First-principles data

compound & space group & system & theory & remark & result \\
\hline
BMn$_2$O$_4$ (1 2 $\bar{1}$) surface & P2$_1$/c & O termination above O, O and 2 O, from the bulk band edges & HSE06 & - & ionization energy 5.9 eV \\
CuKS & Pnma & nitrogen-for-sulfur substitution, in the growth that favours it most & r2SCAN+rVV10 with HSE06 band edges & - & formation energy with Fermi level at valence band top (charge +1) 2.89 eV; formation energy with Fermi level at valence band top (charge 0) 3.03 eV; formation energy with Fermi level at valence band top (charge -1) 4.92 eV \\
O$_2$Sr (0 1 0) surface & Pnma & O2Sr termination above O2Sr, from the bulk band edges & HSE06 & - & ionization energy 4.8 eV \\
Ga$_2$O$_4$Sr & P2$_1$/c & small hole polaron & r2SCAN & - & trapping energy 1.16 eV; level above valence band 2.64 eV; distortion energy 1.48 eV; hopping barrier 0.73 eV \\
Cu2Al2TeS3 & C2 & N on S's site, site 2b at 0 0.77 0.5 & r2SCAN with HSE06 band edges & - & transition level above valence band (0/-1) 0.11 eV; transition level below conduction band (0/-1) 2.27 eV \\
normal spinel Mg2TiO4 & Fd-3m & Nb on Ti's site & r2SCAN with HSE06 band edges & - & emission width at 300 K (hole capture at charge 0) 0.80 eV \\
CoPt$_8$ (1 1 0) surface & I4/mmm & 3 Pt termination above CoPt$_2$ & r2SCAN & - & tensile surface stress averaged over directions 3.1 N/m \\
C$_6$H$_5$Br$_3$Se (0 1 0) surface & C2/c & a half layer of Br termination above 2 Se, from the bulk band edges & HSE06 & - & electron affinity 4.6 eV \\
MgS$_3$Zn$_2$ & Imm2 & iron-for-magnesium substitution & r2SCAN with HSE06 band edges & - & zero phonon line (electron capture at charge +1) 2.40 eV; relaxation energy (electron capture at charge +1) 0.31 eV; mean phonon energy (electron capture at charge +1) 33 meV; lower bound on the Huang Rhys factor (electron capture at charge +1) 9.5; classical barrier to nonradiative capture (electron capture at charge +1) 3.47 eV; emission peak if radiative (electron capture at charge +1) 2.09 eV \\
Se$_4$SnZn$_2$ & I$\bar{4}$ & selenium on the zinc site, site 2c at 0 0.5 0.25 & r2SCAN+rVV10 with HSE06 band edges & - & zero phonon line (electron capture at charge +1) 1.14 eV; relaxation energy (electron capture at charge +1) 0.36 eV; mean phonon energy (electron capture at charge +1) 23 meV; classical barrier to nonradiative capture (electron capture at charge +1) 0.42 eV; emission peak if radiative (electron capture at charge +1) 0.78 eV; emission width at 300 K (electron capture at charge +1) 0.33 eV \\
Nb$_2$O$_9$Sr$_4$ & P6$_3$/m & lithium-for-strontium substitution, site 4f at 1/3 2/3 0.14 & r2SCAN with HSE06 band edges & further charges may be stable & zero phonon line (electron capture at charge 0) 4.32 eV; relaxation energy (electron capture at charge 0) 1.59 eV; mean phonon energy (electron capture at charge 0) 54 meV; lower bound on the Huang Rhys factor (electron capture at charge 0) 29.5; classical barrier to nonradiative capture (electron capture at charge 0) 1.17 eV; emission peak if radiative (electron capture at charge 0) 2.73 eV \\
Ba$_2$MgO$_7$Si$_2$ & P$\bar{4}$2$_1$m & vacancy on the oxygen sublattice, site 4e at 0.36 0.86 0.75 & r2SCAN with HSE06 band edges & further charges may be stable; From another starting structure this defect rearranged the whole cell, so a lower form exists, its energies are upper limits, and its levels may be wrong & emission width at 300 K (hole capture at charge 0) 0.75 eV \\